Simulation summary

Task: estimate the r²SCAN with a full core hole result for the mean spectrum of 8 random O atoms in amorphous indium gallium zinc oxide with an atomic ratio of In:Ga:Zn = 2:1:3 (defect-free, quenched sample 6, 1 eV broadening, energy scale calibrated to ZnO's measured peak) (remark: not checked against measurements; a learned potential made the glass).
Answer: O K-edge σ_abs at peak 1 of 2 0.97 Mb and σ_peak (O K-edge, 2nd of 2 peaks) 0.79 Mb